- Br atom transfer from adsorbed SiBrCl3 to the Si-terminated C54-TiSi2(111) surface, leaving SiCl3*: rev-vdW-DF2 Si-Br bond length in the transition state (breaking bond) 2.44 angstrom, imaginary frequency of the transition state (magnitude, rigid slab) 78 1/cm, Bader charge on the adsorbate in the transition state (net) -0.33 e, change in forward activation energy on including zero-point energy -0.03 eV